YZrN2 [P4/mmm] by r2SCAN (remark: metallic, and in good metals electrons carry most of the heat) => electronic thermal conductivity κ_e at 300 K estimated using the Wiedemann-Franz law 39 W/(m·K), K/μ 1.38, speed of longitudinal sound waves 8.02 km/s, shear sound velocity 4.87 km/s, average acoustic velocity 5.38 km/s, Debye temperature 678 K, lower limit of lattice thermal conductivity 1.8 W/(m·K)
ScPd5Al4 [P4/mmm] by r2SCAN (remark: metallic, and in good metals electrons carry most of the heat) => electronic thermal conductivity κ_e at 300 K estimated using the Wiedemann-Franz law 56 W/(m·K), K/μ 3.43, speed of longitudinal sound waves 5.35 km/s, shear sound velocity 2.45 km/s, average acoustic velocity 2.76 km/s, Debye temperature 334 K, lower limit of lattice thermal conductivity 0.94 W/(m·K)
ZrSi2-type titanium digermanide by r2SCAN (remark: metallic, and in good metals electrons carry most of the heat) => electronic thermal conductivity κ_e at 300 K estimated using the Wiedemann-Franz law 27 W/(m·K), K/μ 1.45, speed of longitudinal sound waves 5.78 km/s, shear sound velocity 3.46 km/s, average acoustic velocity 3.83 km/s, Debye temperature 452 K, lower limit of lattice thermal conductivity 1.1 W/(m·K)
Sr2RhAuN [P4/mmm] by r2SCAN (remark: metallic, and in good metals electrons carry most of the heat) => electronic thermal conductivity κ_e at 300 K estimated using the Wiedemann-Franz law 96 W/(m·K), K/μ 1.99, speed of longitudinal sound waves 4.09 km/s, shear sound velocity 2.24 km/s, average acoustic velocity 2.50 km/s, Debye temperature 266 K, lower limit of lattice thermal conductivity 0.61 W/(m·K)
Y2MgCu2 [P4/mbm] by r2SCAN (remark: metallic, and in good metals electrons carry most of the heat) => electronic thermal conductivity κ_e at 300 K estimated using the Wiedemann-Franz law 16 W/(m·K), K/μ 5.18, speed of longitudinal sound waves 4.02 km/s, shear sound velocity 1.58 km/s, average acoustic velocity 1.79 km/s, Debye temperature 191 K, lower limit of lattice thermal conductivity 0.51 W/(m·K)
Rh4SiP [R-3m] by r2SCAN (remark: metallic, and in good metals electrons carry most of the heat) => electronic thermal conductivity κ_e at 300 K estimated using the Wiedemann-Franz law 120 W/(m·K), K/μ 3.28, speed of longitudinal sound waves 6.00 km/s, shear sound velocity 2.79 km/s, average acoustic velocity 3.14 km/s, Debye temperature 387 K, lower limit of lattice thermal conductivity 1.1 W/(m·K)
TiNiCuZn [F-43m] by r2SCAN (remark: metallic, and in good metals electrons carry most of the heat) => electronic thermal conductivity κ_e at 300 K estimated using the Wiedemann-Franz law 16 W/(m·K), K/μ 2.89, speed of longitudinal sound waves 5.54 km/s, shear sound velocity 2.69 km/s, average acoustic velocity 3.03 km/s, Debye temperature 387 K, lower limit of lattice thermal conductivity 1.1 W/(m·K)
YZn5 [P6/mmm] by r2SCAN (remark: metallic, and in good metals electrons carry most of the heat) => electronic thermal conductivity κ_e at 300 K estimated using the Wiedemann-Franz law 46 W/(m·K), K/μ 1.61, speed of longitudinal sound waves 4.92 km/s, shear sound velocity 2.87 km/s, average acoustic velocity 3.18 km/s, Debye temperature 371 K, lower limit of lattice thermal conductivity 0.91 W/(m·K)
Ta3RhPt2 [P4/mmm] by r2SCAN (remark: metallic, and in good metals electrons carry most of the heat) => electronic thermal conductivity κ_e at 300 K estimated using the Wiedemann-Franz law 43 W/(m·K), K/μ 2.38, speed of longitudinal sound waves 4.78 km/s, shear sound velocity 2.48 km/s, average acoustic velocity 2.78 km/s, Debye temperature 329 K, lower limit of lattice thermal conductivity 0.86 W/(m·K)
Ti4GaSnN2 [P-6m2] by r2SCAN (remark: metallic, and in good metals electrons carry most of the heat) => electronic thermal conductivity κ_e at 300 K estimated using the Wiedemann-Franz law 27 W/(m·K), K/μ 1.63, speed of longitudinal sound waves 6.94 km/s, shear sound velocity 4.03 km/s, average acoustic velocity 4.47 km/s, Debye temperature 558 K, lower limit of lattice thermal conductivity 1.5 W/(m·K)
TaGeSb [P4/nmm] by r2SCAN (remark: metallic, and in good metals electrons carry most of the heat) => electronic thermal conductivity κ_e at 300 K estimated using the Wiedemann-Franz law 16 W/(m·K), K/μ 1.53, speed of longitudinal sound waves 4.86 km/s, shear sound velocity 2.87 km/s, average acoustic velocity 3.18 km/s, Debye temperature 355 K, lower limit of lattice thermal conductivity 0.83 W/(m·K)
La4Sb3 [I-43d] by r²SCAN+rVV10 (remark: metallic, and in good metals electrons carry most of the heat) => κ_e at 300 K (Wiedemann–Franz, r2SCAN) 3.9 W/(m·K), K/μ 2.00, speed of longitudinal sound waves 3.85 km/s, shear sound velocity 2.11 km/s, average acoustic velocity 2.35 km/s, Debye temperature 220 K, lower limit of lattice thermal conductivity 0.44 W/(m·K)
MoNi2Ru [I-4m2] by r2SCAN (remark: metallic, and in good metals electrons carry most of the heat) => electronic thermal conductivity κ_e at 300 K estimated using the Wiedemann-Franz law 32 W/(m·K), K/μ 2.53, speed of longitudinal sound waves 6.32 km/s, shear sound velocity 3.21 km/s, average acoustic velocity 3.60 km/s, Debye temperature 462 K, lower limit of lattice thermal conductivity 1.3 W/(m·K)
TiTaCu [P4/nmm] by r2SCAN (remark: metallic, and in good metals electrons carry most of the heat) => electronic thermal conductivity κ_e at 300 K estimated using the Wiedemann-Franz law 27 W/(m·K), K/μ 2.62, speed of longitudinal sound waves 4.78 km/s, shear sound velocity 2.40 km/s, average acoustic velocity 2.69 km/s, Debye temperature 322 K, lower limit of lattice thermal conductivity 0.86 W/(m·K)
CrB-type niobium monoboride by r2SCAN (remark: metallic, and in good metals electrons carry most of the heat) => electronic thermal conductivity κ_e at 300 K estimated using the Wiedemann-Franz law 76 W/(m·K), K/μ 1.30, speed of longitudinal sound waves 8.56 km/s, shear sound velocity 5.28 km/s, average acoustic velocity 5.82 km/s, Debye temperature 770 K, lower limit of lattice thermal conductivity 2.1 W/(m·K); vs experiment: Debye temperature 566 K (calorimetric, traces of Nb3B2, low-temperature specific heat)
dititanium carbide [R-3m] by r2SCAN (remark: metallic, and in good metals electrons carry most of the heat) => electronic thermal conductivity κ_e at 300 K estimated using the Wiedemann-Franz law 25 W/(m·K), K/μ 2.06, speed of longitudinal sound waves 7.21 km/s, shear sound velocity 3.91 km/s, average acoustic velocity 4.36 km/s, Debye temperature 550 K, lower limit of lattice thermal conductivity 1.5 W/(m·K)
ordered Hf0.5Zr0.25Ti0.25N [P2/m] by r2SCAN (remark: metallic, and in good metals electrons carry most of the heat) => electronic thermal conductivity κ_e at 300 K estimated using the Wiedemann-Franz law 32 W/(m·K), K/μ 1.60, speed of longitudinal sound waves 6.97 km/s, shear sound velocity 4.07 km/s, average acoustic velocity 4.52 km/s, Debye temperature 600 K, lower limit of lattice thermal conductivity 1.7 W/(m·K)
Y2PtCuAl4 [Amm2] by r2SCAN (remark: metallic, and in good metals electrons carry most of the heat) => electronic thermal conductivity κ_e at 300 K estimated using the Wiedemann-Franz law 34 W/(m·K), K/μ 1.55, speed of longitudinal sound waves 5.50 km/s, shear sound velocity 3.24 km/s, average acoustic velocity 3.59 km/s, Debye temperature 404 K, lower limit of lattice thermal conductivity 0.95 W/(m·K)
Pt4CuAu [P4/mmm] by r2SCAN (remark: metallic, and in good metals electrons carry most of the heat) => electronic thermal conductivity κ_e at 300 K estimated using the Wiedemann-Franz law 55 W/(m·K), K/μ 4.64, speed of longitudinal sound waves 3.92 km/s, shear sound velocity 1.60 km/s, average acoustic velocity 1.81 km/s, Debye temperature 219 K, lower limit of lattice thermal conductivity 0.65 W/(m·K)
MgNiCuSn [F-43m] by r2SCAN (remark: metallic, and in good metals electrons carry most of the heat) => electronic thermal conductivity κ_e at 300 K estimated using the Wiedemann-Franz law 73 W/(m·K), K/μ 2.50, speed of longitudinal sound waves 4.82 km/s, shear sound velocity 2.46 km/s, average acoustic velocity 2.76 km/s, Debye temperature 333 K, lower limit of lattice thermal conductivity 0.89 W/(m·K)
ordered Zr0.5Ti0.5Si2 [Amm2] by r2SCAN (remark: metallic, and in good metals electrons carry most of the heat) => electronic thermal conductivity κ_e at 300 K estimated using the Wiedemann-Franz law 33 W/(m·K), K/μ 1.24, speed of longitudinal sound waves 7.82 km/s, shear sound velocity 4.87 km/s, average acoustic velocity 5.37 km/s, Debye temperature 641 K, lower limit of lattice thermal conductivity 1.6 W/(m·K)
Sc2CoAl4Ge2 [I4/mmm] by r2SCAN (remark: metallic, and in good metals electrons carry most of the heat) => electronic thermal conductivity κ_e at 300 K estimated using the Wiedemann-Franz law 32 W/(m·K), K/μ 1.50, speed of longitudinal sound waves 6.71 km/s, shear sound velocity 3.98 km/s, average acoustic velocity 4.41 km/s, Debye temperature 513 K, lower limit of lattice thermal conductivity 1.2 W/(m·K)
NiTa3S6 [P6322] by r2SCAN (remark: metallic, and in good metals electrons carry most of the heat) => electronic contribution to the thermal conductivity (WF law, PBEsol, 300 K) 6.1 W/(m·K), K/μ 1.39, speed of longitudinal sound waves 4.89 km/s, shear sound velocity 2.97 km/s, average acoustic velocity 3.28 km/s, Debye temperature 377 K, lower limit of lattice thermal conductivity 0.90 W/(m·K)
Sc4SiTe3 [P2/c] by r2SCAN (remark: metallic, and in good metals electrons carry most of the heat) => electronic thermal conductivity κ_e at 300 K estimated using the Wiedemann-Franz law 21 W/(m·K), K/μ 1.64, speed of longitudinal sound waves 4.91 km/s, shear sound velocity 2.85 km/s, average acoustic velocity 3.16 km/s, Debye temperature 324 K, lower limit of lattice thermal conductivity 0.70 W/(m·K)